Calculated properties

Crystal & Symmetry & Method & Result \\
\hline
Sr₃Zn₂In₂Ge₄ & No. 164 & DFT-r2SCAN & imaginary dielectric function ε_2 (interband only) at 3 eV 18; imaginary dielectric function ε_2 (interband only) at 5 eV 7.0 \\
Sc₈CTe₃Se₃ & No. 166 & DFT-r2SCAN & imaginary dielectric function ε_2 (interband only) at 0.5 eV 21; imaginary dielectric function ε_2 (interband only) at 0.75 eV 28; imaginary dielectric function ε_2 (interband only) at 1 eV 25; imaginary dielectric function ε_2 (interband only) at 1.25 eV 16; imaginary dielectric function ε_2 (interband only) at 1.5 eV 13; imaginary dielectric function ε_2 (interband only) at 2 eV 7.1 \\
Co₃Al₂Si & No. 123 & DFT-r2SCAN & imaginary dielectric function ε_2 (interband only) at 0.5 eV 33; imaginary dielectric function ε_2 (interband only) at 0.75 eV 17; imaginary dielectric function ε_2 (interband only) at 1 eV 9.9; imaginary dielectric function ε_2 (interband only) at 1.25 eV 11; imaginary dielectric function ε_2 (interband only) at 1.5 eV 11; imaginary dielectric function ε_2 (interband only) at 2 eV 11 \\
DyPtGe2 & Immm & DFT-r2SCAN & imaginary dielectric function ε_2 (interband only) at 3 eV 15; imaginary dielectric function ε_2 (interband only) at 5 eV 10 \\